Simulation summary

PET-MAD run on YZrGe(001) in I4/mmm finished: adsorption energy of whole NH3 by a learned potential, which relaxed the structures = -0.89 eV